Simulation summary

Crystal & Symmetry & Method & Cell volume per atom [Å^3/atom] \\
\hline
Ca$_{5}$GeP$_{2}$ & Cmce & r2SCAN meta-GGA & 27 \\
SrCr$_{3}$Si & P2$_{1}$/m & r2SCAN meta-GGA & 20 \\